Mg2FeH6 (Fm-3m), neutral Mg vacancy, 36-atom cell by DFT-r2SCAN -> mean outward NN displacement Δr around the defect 0.073 Å, largest host-atom relaxation distance 0.080 Å
hexagonal InBi2 (P6/mmm) by DFT-PBEsol -> V/N 30 Å³ per atom
rhombohedral Co5Te6 (R-3) by MACE-MPA-0 (machine-learned potential) -> formation energy per atom -0.1 eV per atom
tetragonal Y4AgZn(110) surface (P4/mmm), d_slab = 7.5 Å by DFT-r2SCAN -> work function φ 3.0 eV
monoclinic SbSe2 (C2/m), freestanding sheet, 2L by DFT (LDA) -> ionization energy 5.3 eV
orthorhombic CaMo2O4 (Cmcm), neutral calcium vacancy defect, 42-atom supercell by DFT-PBEsol -> D(E) averaged from about 0.4 eV below to about 0.4 eV above E_F 0.286 states/eV per atom
Sr2GaTaO6 (Fm-3m), neutral O vacancy, 40-atom cell, from the pure elements by DFT-r2SCAN -> ΔE_f 5.8 eV
tetragonal GdCuOSe (P4/nmm), antimony incorporated on the selenium sublattice, sublattice concentration 1/8 by vdW-DF2 -> theoretical largest gap near E_F 0.568 eV, theoretical highest occupied to lowest unoccupied eigenvalue gap 0.000 eV
thortveitite-type Sc2Ge2O7 by AK13 -> theoretical largest gap near E_F 5.044 eV, theoretical highest occupied to lowest unoccupied eigenvalue gap 5.044 eV
orthorhombic BaCaZnBi2(100) surface (Cmc21), d_slab = 9.5 Å by PET-OMat-S (machine-learned potential) -> γ_surf 0.5 J/m^2
CsHSe, (100)-cut slab, approximately 10 Å thick, indexed in the unit cell of the ordered structure by DFT-HSE06 -> theoretical band-gap energy 3.5 eV
3R-CuAlO2 by HISS -> theoretical largest gap near E_F 4.502 eV, theoretical highest occupied to lowest unoccupied eigenvalue gap 4.502 eV
YbIn3, (111)-cut slab, thickness ≈ 8 Å, Pb substituted for the outermost In by DFT-HSE06 (remark: doubtful) -> work function φ 3.8 eV
trigonal W2Mo2STe7 (P3m1), neutral tellurium vacancy defect (site 3 of 7), 36-atom supercell by DFT-HSE06 -> theoretical largest gap near E_F 0.264 eV, theoretical highest occupied to lowest unoccupied eigenvalue gap 0.264 eV
Ni2AgCuIn8 (P422), (110) surface, 4.6 Å film by DFT-PBEsol -> γ_surf 0.8 J/m^2
ScMn2C2 (Fddd) by DFT-r2SCAN -> D(E) averaged from about 0.4 eV below to about 0.4 eV above E_F 0.656 states/eV per atom
corundum-type Ti2O3 (R-3c) by rMS-RPBEl -> D(E) averaged from about 0.4 eV below to about 0.4 eV above E_F 0.520 states/eV per atom
tetragonal Rb2NiCl5 (I4mm) by r²SCAN+rVV10 -> magnetization M 0.1 μB per atom
tetragonal Hf3Si (I4/mmm), neutral hafnium vacancy defect (site 2 of 2), 36-atom supercell by DFT-HSE06 -> D(E) averaged from about 0.4 eV below to about 0.4 eV above E_F 0.582 states/eV per atom
trigonal In2Ga2N3As(11-20) surface (P3m1), d_slab = 8.9 Å by DFT-r2SCAN -> theoretical band-gap energy 0.2 eV
FeCo4Ir7 (P2/m) by PET-OMat-S (machine-learned potential) -> V/N 13 Å³ per atom
orthorhombic SrPbCa2Zn2S6 (Amm2) by DFT-HSE06 -> onset energy of strong light absorption (abs. coeff. 10/μm) 4.059 eV, reflectivity at 589 nm 18.02 %, n(589 nm) 2.475, imaginary refractive index (589 nm) 0.000, n(193 nm) 2.298, imaginary refractive index (193 nm) 1.878
monoclinic YPd4P2 (C2/m), nickel incorporated on the palladium sublattice (site 2 of 2), sublattice concentration 1/16 by DFT-r2SCAN -> D(E) averaged from about 0.4 eV below to about 0.4 eV above E_F 0.379 states/eV per atom
MnFe2B (I-4), (110) surface, 11.8 Å film by DFT-HSE06 -> work function φ 3.9 eV
trigonal PbSnS2(10-10) surface (P-3m1), d_slab = 8.3 Å by DFT-HSE06 (remark: doubtful: the cells may differ in a second way, such as a distortion that only some of them made, so their differences needn't come from the stated change) -> ionization energy 4.6 eV
tetragonal SrCaMnO4 (I4mm), neutral calcium-on-manganese antisite, 28-atom cell, chemical potentials of the pure elements by TM (remark: doubtful: it includes the strain energy of another functional's geometry) -> ΔE_f 3.8 eV
tetragonal PtIn2(101) surface (I4/mcm), d_slab = 8.5 Å by DFT-HSE06 -> theoretical band-gap energy 0.0 eV
Ti3Fe2Pd (P4/mmm) by MACE-MPA-0 (machine-learned potential) -> G_H 48.14 GPa, VRH-averaged elastic modulus E 130.2 GPa, single-crystal elastic constant C11 225.0 GPa, single-crystal elastic constant C12 101.5 GPa, single-crystal elastic constant C13 129.9 GPa, single-crystal elastic constant C33 157.8 GPa
Hf2CSb (P63/mmc), neutral Hf vacancy, 32-atom cell, from the pure elements by MS0 (remark: doubtful: it includes the strain energy of another functional's geometry) -> ΔE_f 3.7 eV
PdSn, (110)-cut slab, thickness ≈ 10 Å, Pb substituted for the outermost Sn by BEEF-vdW -> work function φ 4.3 eV
monoclinic VSn3S6Se2 (P2/m), indium incorporated on the tin sublattice (site 2 of 3), sublattice concentration 1/6 by PBEsol+DMFT -> long-time d-shell moment in the paramagnet (maximum over sites) 0.686 μ_B, largest equal-time local magnetic moment of any d shell 1.852 μ_B
hexagonal Ru2CoCu(11-20) surface (P-6m2), d_slab = 5.2 Å by DFT-r2SCAN -> D(E) averaged from about 0.2 eV below to about 0.2 eV above E_F 1.074 states/eV per atom, electron spin polarization in an energy window around E_F 10.77 %, maximum local spin moment 2.165 μ_B